Calculated properties

At the DFT (r2SCAN) level, a La–vacancy defect pair (La_Hf–V_O) in monoclinic hafnium oxide (charge -1, on the O site with 3 Hf at 2.04 to 2.14 Å, atom: Hf with 6 O at 2.08 to 2.34 Å, 2.0 Å from the defect) (remark: the vacancy's electrons may be shared out unevenly) shows a net Bader charge on Hf in the ground state of 2.05 e and a defect-induced change in the Bader charge on hafnium of -0.60 e.